Computed values

| compound | space group | case | method | result |
|---|---|---|---|---|
| trigonal Co3Fe2Ge | P-3m1, #164 | - | DFT (r2SCAN) | mean atomic volume 11.6 Å^3/atom |
| orthorhombic Cs2F6Pa | Cmcm, #63 | window: 120 400 | r2SCAN+rVV10 | maximum phonon frequency ω_max at the Gamma point (no NAC) 491 1/cm |